Simulation summary

r²SCAN+rVV10 run on (001)-stacked superlattice of MgO and BeO, both in the sodium chloride structure, 2 and 1 cation planes in turn, stress-free, space group Cm (remark: not checked against measurements; the rock-salt cell is probably only metastable; functionals give different forms of the rock-salt cell) finished: average Mg bond length = 2.059 angstrom, shortest bond distance involving magnesium = 1.992 angstrom, effective coordination number (ECoN) of Mg = 5.4, max. Mg displacement from ideal site = 0.33 angstrom, average Be bond length = 1.583 angstrom, shortest bond distance involving beryllium = 1.575 angstrom